## Sc2ZrCu9 (R-3m)
r2SCAN results
shear modulus G: 46.2 GPa
Young's modulus (Y): 124 GPa
ν: 0.35
D<sub>calc</sub>: 7.38 g/cm³
B: 134 GPa
universal elastic anisotropy index: 0.12

## Cs<sub>4</sub>La<sub>6</sub>OsBr<sub>13</sub> (P-1)
r²SCAN+rVV10 results
average QTAIM atomic volume of Cs: 41.4 Å³
average QTAIM atomic volume of La: 24.3 Å³
average QTAIM atomic volume of Os: 37.4 Å³
average QTAIM atomic volume of Br: 42.4 Å³

## Hf<sub>2</sub>Ni<sub>6</sub>Ge (P-3m1)
r2SCAN results
⟨q<sub>Bader</sub>⟩(Hf): 1.71 e
⟨q<sub>Bader</sub>⟩(Ni): -0.54 e
⟨q<sub>Bader</sub>⟩(Ge): -0.21 e

## 3R-Nb<sub>2</sub>CS<sub>2</sub>
r²SCAN+rVV10 results
imaginary part of the interband dielectric function at 0.5 eV: 46
imaginary part of the interband dielectric function at 0.75 eV: 20
imaginary part of the interband dielectric function at 1 eV: 6.5
imaginary part of the interband dielectric function at 1.25 eV: 4.5
imaginary part of the interband dielectric function at 1.5 eV: 4.0
imaginary part of the interband dielectric function at 2 eV: 5.6